Crystal; Symmetry; Case; Functional; Result
CaGd2MgAlSi3O11N; No. 22; -; r2SCAN; "ρ 5.15 g cm⁻³; energy above the convex hull of competing phases 46 meV atom⁻¹; cohesive energy per atom 6.44 eV/atom"
ScFeCo; Imma; (013) surface; r2SCAN; surface formation energy 2.15 J m-2